DFT results

Crystal, Space group, System, Method, Remark, Result
Si-O bond scission in Si(CH3)2(OH)-OSiH3 (low-k OSG cluster model) by aqueous HF in the presence of H3PO4, -, "3 further explicit waters, etchant at 1 mol/L, its parts already together, associative path", ωB97M-V/SMD//B3LYP-D4, this method missed its lab check; the change with temperature is unreliable, activation free energy at 80 °C (largest rise from the reactants or any earlier minimum) 85.4 kJ mol⁻¹; decadic logarithm of the Eyring–Polanyi rate per bond in s⁻¹ at 80 °C with the pre-formed etchant complex at 1 mol dm⁻³ 0.2; activation free energy at 160 °C (largest rise from the reactants or any earlier minimum) 101.7 kJ mol⁻¹; decadic logarithm of the Eyring–Polanyi rate per bond in s⁻¹ at 160 °C with the pre-formed etchant complex at 1 mol dm⁻³ 0.7
alpha-aluminum(III) oxide, -, "yttrium–carbon complex (Y(Al)–C(O)), charge +1, spin 1/2, about C1 symmetry, nucleus: O with 1 C at 1.54 Å and 3 Al at 1.88 to 2.07 Å, 1.54 Å from the atom with the most spin", r²SCAN on HSE06 geometries, "a lower, rearranged state exists; in a test radical the isotropic part was over 25% off the all-electron value", isotropic part of the ¹⁷O hyperfine tensor -12.5 MHz; anisotropic ¹⁷O hyperfine coupling constant b (A∥ = a + 2b) -6.79 MHz
"Ge dangling bond with mixed back-bonding (two O, one Ge) near GeO2-covered Ge(001), model 2", -, "1.1 Å into the amorphous GeO2 from interface 1, total charge 0, reaction: Ge• + NH3 → Ge-NH2 + H", r2SCAN, "one path at one site in one model; the bonds that change differ from those named; the released atom ends up bonded, not free; a carrier stays in the bands, so the reacting atoms have another charge; only H's modes are counted; not checked against measurements", "ZPE correction to the forward barrier (H) -0.160 eV; zero-point energy of the transition state minus that of the reactant state, with deuterium -0.114 eV; ΔZPE‡_rev (H) -0.121 eV; change in reverse barrier height due to zero-point energy, D case -0.086 eV; ΔE_ZPE (reaction, H) -0.039 eV; ZPE correction to ΔE_rxn with D in place of H -0.028 eV"
Bi3SbTe6, R-3m, "H on Te's site, an ordered alloy, on the 6c site with 3 Bi neighbours at a mean 3.07 Å", HSE06, this charge state isn't settled, "nearest-neighbour H–Te distance, charge state +3 1.68 Å; magnitude of the H displacement from its lattice site for defect charge +3 2.10 Å; nearest-neighbour H–Bi distance, charge state +1 1.90 Å; magnitude of the H displacement from its lattice site for defect charge +1 1.18 Å; nearest-neighbour H–Bi distance, charge state -3 1.84 Å; magnitude of the H displacement from its lattice site for defect charge -3 1.53 Å"
reaction IrCp(CO)* → Ir(CO)* + (Cp)* on Ir(211), -, -, harmonic transition-state theory on optB88-vdW//rev-vdW-DF2, "the same calculation in rev-vdW-DF2 missed its lab check on barriers; an adsorbate's ring lies on the surface, and has nearly left its metal; the barrier may be far too high, as the top wasn't joined to the reactant; no saddle, as the path falls straight to the products", log10 of the forward rate constant in s⁻¹ at 200 °C 9.5; log10 of the forward rate constant in s⁻¹ at 300 °C 10.1; log10 of the forward rate constant in s⁻¹ at 400 °C 10.6
an extra Zn atom in amorphous Ru46W28N26, -, "relaxed from the largest voids, mean over sites", r2SCAN, a learned potential made the glass, q_Bader(Zn) at the energy minimum 0.42 e; Bader atomic volume of Zn in the relaxed resting position 11.7 Å3; m_Zn at the local minimum 0 μ_B; relaxed NN distance around Zn 2.14 Å
excess Ta atom in non-crystalline SiO2, -, "charge +1, Fermi level at mid-gap, mean over cells' lowest sites", r²SCAN+rVV10 on r²SCAN geometries, not checked against measurements; a learned potential made the glass, heat of solution relative to bulk Ta 3.35 eV; solution energy (atomic Ta reference) -4.96 eV
calcium difluoride, "Fm-3m, No. 225", calcium-site rhenium (Re(Ca)), HSE06, -, "nearest-neighbour Re–F distance, charge state +1 2.15 Å; magnitude of the Re displacement from its lattice site for defect charge +1 0.00 Å; nearest-neighbour Re–F distance, charge state 0 1.98 Å; magnitude of the Re displacement from its lattice site for defect charge 0 1.07 Å; nearest-neighbour Re–F distance, charge state -1 2.04 Å; magnitude of the Re displacement from its lattice site for defect charge -1 1.20 Å"